DFT results

V2O5 (Pmma), constrained to the Ta2O5 lattice by PBEsol => mean density of states in a window of roughly ±0.4 eV centred on E_F 0.240 states/eV per atom
SnPtSe4 (P-3m1) by PBE+D3(BJ) => mean density of states in a window of roughly ±0.4 eV centred on E_F 0.186 states/eV per atom
ordered W0.25Mo0.75N (P-6m2) by PBE => mean density of states in a window of roughly ±0.4 eV centred on E_F 0.383 states/eV per atom
YFe4Al8 (I4/mmm) by LDA => mean density of states in a window of roughly ±0.4 eV centred on E_F 0.628 states/eV per atom, spin polarization near the Fermi level -16.96 %, maximum site-projected spin moment 1.200 μB
Pb2SnHgTe4 (I4/mmm) by PBEsol (remark: doubtful) => mean density of states in a window of roughly ±0.4 eV centred on E_F 0.281 states/eV per atom
Ti3Hf2Zr3Si8 (Pmm2), constrained to the Ti3Hf2Nb3Si8 lattice by PBE => mean density of states in a window of roughly ±0.4 eV centred on E_F 0.533 states/eV per atom
HfTiSiGe (Pm) by LDA => mean density of states in a window of roughly ±0.4 eV centred on E_F 0.526 states/eV per atom
NbMoReWS8 (Pmm2), biaxially strained by -1% in the (010) plane by r2SCAN+D3(BJ) => mean density of states in a window of roughly ±0.4 eV centred on E_F 0.347 states/eV per atom, strain energy 3.168 meV per atom, mean biaxial stress (tension positive) -2.614 GPa
Zr2CN (P4/mmm), +2.4% shear deformation between [110] and [001] by WC => mean density of states in a window of roughly ±0.4 eV centred on E_F 0.267 states/eV per atom
Sn (Pm-3m), relaxed from R-3m by PBEsol => mean density of states in a window of roughly ±0.4 eV centred on E_F 0.551 states/eV per atom
Ga2NAs (Cm), biaxially strained by +0.5% in the (001) plane by vdW-DF-cx => mean density of states in a window of roughly ±0.4 eV centred on E_F 0.082 states/eV per atom, strain energy 0.367 meV per atom, mean biaxial stress (tension positive) 0.779 GPa
Ge2BiIn3Te8 (Pm) by r²SCAN => mean density of states in a window of roughly ±0.4 eV centred on E_F 0.479 states/eV per atom
Sb (Pm-3m) by WC => mean density of states in a window of roughly ±0.4 eV centred on E_F 0.518 states/eV per atom
CuO (P63/mmc) by LDA (remark: doubtful: it relaxed to a cell whose proportions differ from the given one's by over 8%) => mean density of states in a window of roughly ±0.4 eV centred on E_F 0.950 states/eV per atom
Nb4AlTe8 (F-43m) by PBE (remark: doubtful) => mean density of states in a window of roughly ±0.4 eV centred on E_F 0.539 states/eV per atom
Zr2Sn3Se10 (C2/m), +1% biaxial strain in the (100) plane by LDA (remark: doubtful) => mean density of states in a window of roughly ±0.4 eV centred on E_F 0.266 states/eV per atom
Ta3NbV2N6 (P321), biaxially strained by +0.8% in the (0001) plane by PBEsol (remark: doubtful) => mean density of states in a window of roughly ±0.4 eV centred on E_F 0.217 states/eV per atom
ordered Si3.5Ge1.5C2 (R3m), at 0.5 GPa by rev-vdW-DF2 => mean density of states in a window of roughly ±0.4 eV centred on E_F 0.252 states/eV per atom
Ni3O4 (Fd-3m), at 8 GPa by PBEsol => mean density of states in a window of roughly ±0.4 eV centred on E_F 0.504 states/eV per atom
PtS2 (Pa-3) by PBEsol => mean density of states in a window of roughly ±0.4 eV centred on E_F 0.636 states/eV per atom
Cd4Zn2S3Se3 (P-3m1) by RPBE (remark: doubtful) => mean density of states in a window of roughly ±0.4 eV centred on E_F 0.111 states/eV per atom
ordered Cu2Sb0.75As0.25 (P4mm) by PBEsol => mean density of states in a window of roughly ±0.4 eV centred on E_F 0.302 states/eV per atom
Sc2AlB3N6 (P3m1), constrained to the Ga2AlB3N6 lattice by r2SCAN+D3(BJ) => mean density of states in a window of roughly ±0.4 eV centred on E_F 0.288 states/eV per atom
In2GaNAs2 (P3m1) by LDA => mean density of states in a window of roughly ±0.4 eV centred on E_F 0.120 states/eV per atom